First-principles data

In2MoO6 [I-42m] / r²SCAN0 / theoretical Eg^dir: 5.073 eV
SrV10O15 [Cmce], +1% uniaxial strain along [010] / DFT-PBEsol / maximum first-shell O–neighbour separation r_max: 2.176 Å / average lateral strain: -0.433 %
BaSr2CaS4 [Cmmm], -3% biaxial strain in the (001) plane / DFT-HSE06 / maximum first-shell Ba–neighbour separation r_max: 3.110 Å / strain along the (001) plane normal: 2.168 %
NbSn2Se2Te4 [P3m1] / DFT-PBEsol / theoretical energy gap: 0.00 eV